DFT results

GaN was studied in HSE06, where its net magnetic moment μ equals 0.00 Bohr magnetons per atom.
Within r2SCAN, PtSi₂ [Fm3̄m, #225] is found to have a net magnetic moment μ of 0.00 Bohr magnetons per atom.
Within r²SCAN+rVV10, Bi4Se3S3 [Pmc21] is found to have a net magnetic moment μ of 0.00 Bohr magnetons per atom.
YTa₂O₆ [Pmc2₁, #26] was studied in r2SCAN (remark: the magnetic order is undecided), where its net magnetic moment μ equals 0.00 Bohr magnetons per atom.
Within r²SCAN+D4, Bi₂S₅ [C2, #5] is found to have a net magnetic moment μ of 0.00 Bohr magnetons per atom.
Within r²SCAN+rVV10, hexagonal Nd(OH)₃ (remark: 4f moments left out) is found to have a net magnetic moment μ of 0.00 Bohr magnetons per atom.
HfMnB₄ [Cmmm, #65] was studied in r2SCAN, where its net magnetic moment μ equals 0.00 Bohr magnetons per atom.
Within r2SCAN, BaNiTe2 [Cmcm] is found to have a net magnetic moment μ of 0.00 Bohr magnetons per atom.
ZnMn₂WN₄ [P4̄2m, #111] was studied in HSE06, where its net magnetic moment μ equals 0.00 Bohr magnetons per atom.
LiZrPtGa [F4̄3m, #216] was studied in HSE06, where its net magnetic moment μ equals 0.00 Bohr magnetons per atom.
Within r²SCAN+rVV10, K₂LiAlH₆ [Fm3̄m, #225] is found to have a net magnetic moment μ of 0.00 Bohr magnetons per atom.
KNaPtO2 [P21/m] was studied in r2SCAN, where its net magnetic moment μ equals 0.00 Bohr magnetons per atom.
Within r²SCAN+rVV10, delafossite YCuO₂ [R3̄m, #166] is found to have a net magnetic moment μ of 0.00 Bohr magnetons per atom.
Within r2SCAN, MnHg₂In₄Sn₂ [P2/m, #10] is found to have a net magnetic moment μ of 0.00 Bohr magnetons per atom.
Within r²SCAN+rVV10, BaTeF₆ [P2₁/c, #14] is found to have a net magnetic moment μ of 0.00 Bohr magnetons per atom.
Ni₅Te₄ [I4/m, #87] was studied in r2SCAN (remark: the magnetic order is undecided), where its net magnetic moment μ equals 0.00 Bohr magnetons per atom.